Computed values

## dissociation of adsorbed RuO(CH2CHCH2) into adsorbed Ru(CH2CHCH2) and O on Ru(0001)
r2SCAN+rVV10//rev-vdW-DF2 results
remark: this method puts whole depositions too far uphill
reaction energy at infinite separation of the adsorbed species: -0.29 eV

## the reaction CH2* + O* → CH* + OH* on Mo(321)
optB88-vdW//rev-vdW-DF2 results
remark: not checked against measurements
reaction energy at infinite separation of the adsorbed species: 0.11 eV